Computed values

| Crystal | Case | Method | Remark | Reverse activation energy [eV] |
|---|---|---|---|---|
| H-covered Si(110) surface, apart from the reacting sites | reaction GeH4(g) → GeH3* + H* (dissociative adsorption; GeH3 goes to the Si atom and H to the Ge atom) at two bonded surface atoms (bare Si and bare Ge), 1.25 nm² supercell | r2SCAN+rVV10 | this method missed its lab check on barriers; a lower path may exist; one fragment hasn't reached its own site; other bonds change too | 0.98 |
| oxygen vacancy near the a-HfO<sub>2</sub>/a-SiO<sub>2</sub> interface | 1.5 Å into the amorphous SiO2 from interface 1, total charge +2, reaction: H in the O vacancy + H on a nearby anion → the vacancy + H2 | DFT (r2SCAN) | one path at one site in one model; more than one step, with one saddle converged; not checked against measurements | 1.36 |
| an N dangling bond (backed by two Si and one Ga) near the interface of Si3N4 on the polar faces of GaN | 1.3 Å into the amorphous Si3N4 from interface 1, the Ga face, (0001), of GaN against Si3N4, total charge +1, reaction: N-H + H on an anion → bare N + H2 | hybrid DFT (HSE06) | one path at one site in one model; the bonds that change differ from those named; the end is hardly a minimum; more than one step, with one saddle converged; a lower spin state wasn't relaxed; no saddle lies above both ends; not checked against measurements | 0.00 |
| unmodified (-111) face of monoclinic-phase HfO<sub>2</sub> | etch step *HfCl + HCl(g) → *HfCl-Cl + H (on 1 O) (HCl splitting its H-Cl bond; once the site has reacted with 1 HCl), 1.31 nm² supercell | RPBE//r2SCAN+rVV10 | not checked against measurements; a higher saddle may lie on the way; a lower path may exist; other bonds change too; the product isn't quite the equation's; the saddle covers only a later part of the step; the saddle covers only part of the step | 0.45 |
| amorphous Si<sub>3</sub>N<sub>4</sub> slab bearing 4.3 NH<sub>2</sub> and 4.3 NH per square nanometer of surface | etch step (*N)2SiF2 + HF(g) → (*N)SiF3 + *NH (HF breaking the Si-N back bond, with a neighbouring group of the surface as the proton's relay; once the site has reacted with 1 HF; the site also has a dative bond to *NH), at the Si that starts bonded to F at 1.64, F at 1.68, N at 1.86, N at 1.96 and N at 1.97 Å, whose 1.86 Å bond breaks, 1.16 nm² cell | rev-vdW-DF2//r2SCAN+rVV10 | r2SCAN+rVV10 missed its lab check on barriers; its edge-sharing tetrahedra may be unusually reactive; one patch of a glass that a learned potential made; one site of one small amorphous model; other bonds change too; the surface is metastable, as it has a lower form | 3.94 |
| oxygen vacancy near the a-Al<sub>2</sub>O<sub>3</sub>/a-In<sub>3</sub>GaZn<sub>2</sub>O<sub>8</sub> interface | 2.6 Å into the amorphous In3GaZn2O8 from interface 1, total charge 0, reaction: the O vacancy + H2 → 2 H on its cations | hybrid DFT (HSE06) | one path at one site in one model; not checked against measurements | 0.99 |
| germanium dangling bond with three silicon neighbors near the interface between SiO<sub>2</sub> and relaxed Si<sub>0.75</sub>Ge<sub>0.25</sub>(001) | 0.5 Å into the Si0.75Ge0.25 from interface 2, total charge 0, reaction: Ge• + H2 → Ge-H + H | r2SCAN+rVV10 | one path at one site in one model; the end was held apart, and is no minimum; a doubtful saddle; no saddle lies above both ends; the same calculation in HSE06 missed its lab check | 0.00 |
| otherwise H-terminated 4H-SiC(000-1) with bilayer steps | reaction SiCl3CH3(g) → SiCl2CH3* + Cl* (dissociative adsorption) at two neighbouring atoms of a step's edge (bare Si and bare Si), 2.62 nm² supercell | r2SCAN+rVV10 | this method missed its lab check on barriers; a barrierless path may exist; a higher saddle may lie on the way; a spin crossing wasn't calculated | 2.86 |